DFT results

low-cristobalite SiO2(101) with 4.9 single silanol groups per square nanometre, reaction O-HfCl3* + Me2NNH2 → O-HfCl2(NHNMe2)* + HCl (co-reactant's ligand exchange; following O-H* + HfCl4 → O-HfCl3* + HCl; the grafted Hf is bonded to one O and one OH of the surface), 1.63 nm² cell by r2SCAN+rVV10 (remark: this method missed its lab check on barriers; a barrierless path may exist; a lower path may exist; the saddle may be that of another motion) -> activation barrier from the adsorbed state 1.05 eV, saddle-point energy relative to the separated reactants -0.17 eV, reverse barrier relative to an intermediate state 0.39 eV, overall energy barrier including desorption (largest rise from any state to a later one) 1.43 eV
H-covered Si(001)-(2×1) with rebonded SB step edges, apart from the reacting sites, reaction PH3(g) → PH2* + H* (dissociative adsorption; PH2 goes to the Si atom and H to the Ge atom) at two neighbouring rebonded atoms at a step's foot (bare Si and bare Ge), 4.73 nm² cell by RPBE//r2SCAN+rVV10 (remark: r2SCAN+rVV10 missed its lab check on barriers) -> activation barrier from the adsorbed state 0.22 eV, saddle-point energy relative to the separated reactants -0.60 eV, barrier for the reverse reaction 1.19 eV
H-covered Si(001)-2×1, reaction GeH2(g) + H* → GeH3* (insertion in a surface bond) at a surface Si atom, 2.36 nm² cell by RPBE//r2SCAN+rVV10 (remark: not checked against measurements) -> activation barrier from the adsorbed state 0.04 eV, saddle-point energy relative to the separated reactants -0.29 eV, barrier for the reverse reaction 1.37 eV